We ran binary-encounter-Bethe (BEB) theory on G0W0 levels//ωB97X-D3(BJ) on gaseous AsH(NEtMe)2 (name: bis(ethylmethylamino)arsine) (remark: not checked against measurements) and found that its electron-impact ionisation rate coefficient for Maxwellian electrons at kT = 2 eV is 9.7e-16 m³/s, its electron-impact ionisation rate coefficient for Maxwellian electrons at kT = 3 eV is 6.7e-15 m³/s, its electron-impact ionisation rate coefficient for Maxwellian electrons at kT = 5 eV is 4e-14 m³/s and its electron-impact ionisation rate coefficient for Maxwellian electrons at kT = 10 eV is 2e-13 m³/s. We ran hybrid DFT (HSE06) on interstitial Ar in alpha-MoO3 in Pnma (remark: a lower state may be missing; the carriers may be the host's own; a less sure level; the host's gap is unsure; this method missed its lab check) and found that its charge-state transition level (+2/0) referenced to the VBM is 1.70 eV and its charge-state transition level (+2/0) under the CBM is 1.82 eV. We ran r2SCAN ΔSCF on r2SCAN+rVV10 geometries on a Si atom (in ClSi; bonded to Cl, and to 4 Ta of the surface) of reacted SiHCl3 (split into ClSi (on Ta), H (on Ta) and 2 × Cl (on Ta)) on adsorbate-free Ta (110) facet (coverage 0.81 per nm²) (remark: its lab check passed, but had no case like this; other products may be lower) and found that its EB(Si 2p3/2) (EF = 0, calibrated to one experimental line) is 98.88 eV. We ran DFT (r2SCAN) on H_i defect in amorphous In-Nb oxide, cation ratio In:Nb = 5:1 (charge +1, as a hydroxyl whose O is bonded to Nb at 2.18 Å, In at 2.22 Å, In at 2.51 Å, with the next O 2.23 Å from H) (remark: a learned potential made the glass; this method's wavenumbers just missed their lab check) and found that its harmonic O-H stretching frequency is 3645 cm^-1, its O–H bond length is 0.972 Å and its Bader atomic charge of H is 0.60 e.